{"compound": "Cs2PbF6", "space_group": "P-3m1, No. 164", "method": "HSE06", "volume [Å³ per atom]": 20.8}